## C7H6ClNO4S (P-1, No. 2), under uniaxial strain of -0.5% in the [001] direction
rVV10 results
remark: doubtful: the cell may not be fully relaxed
elastic strain energy: 0.059 meV atom⁻¹
stress along the uniaxial loading direction (positive for tension): -0.120 GPa

## ordered Ge0.5Sn0.5Te (P4/mmm, No. 123), +1.5% [001]/[110] shear strain
DFT (LDA) results
elastic strain energy: 0.444 meV atom⁻¹
shear stress τ: 0.343 GPa